Computed values

| Crystal | Symmetry | Theory | Remark | Magnetization M [μ_B/atom] |
|---|---|---|---|---|
| Y$_{2}$Ru$_{3}$Ge | R-3m | r²SCAN | the magnetic order is undecided | 0.34 |
| ErTi$_{2}$Pt$_{9}$ | P4/mmm | r²SCAN | 4f moments left out | 0.00 |
| SrMgCd$_{2}$O$_{4}$ | Pmn2$_{1}$ | r²SCAN | - | 0.00 |
| ordered Mg$_{0.5}$Cd$_{0.5}$Sb | P2$_{1}$2$_{1}$2$_{1}$ | r2SCAN+rVV10 | - | 0.00 |
| MnF4 | I41md | r2SCAN+U | - | 0.60 |
| Li2Cu4AlSi | P4/mmm | r²SCAN | - | 0.00 |
| La2NiI | P63/mmc | GGA-PBEsol | - | 0.00 |
| Gd2W3O12 | P213 | r²SCAN | the magnetic order is undecided | 0.00 |
| ScGeTe | P4/nmm | r²SCAN | - | 0.00 |
| ordered Ga$_{0.5}$Al$_{1.5}$S$_{3}$ | P1 | r²SCAN | - | 0.00 |
| Cu$_{4}$Mn$_{13}$Al$_{11}$Te$_{32}$ | P-4 | r2SCAN+rVV10 | the magnetic order is undecided | 0.23 |
| Ba$_{3}$Ga$_{2}$Ge$_{4}$ | P31m | r²SCAN | - | 0.00 |
| RbSr$_{2}$BiO$_{5}$ | Immm | r²SCAN | - | 0.00 |
| SrAl$_{2}$O(BO$_{3}$)$_{2}$ | R-3c | r²SCAN | - | 0.00 |
| AuZn$_{2}$ | Pnma | r²SCAN | - | 0.00 |
| KAgSnS$_{3}$ | Pc | r²SCAN | - | 0.00 |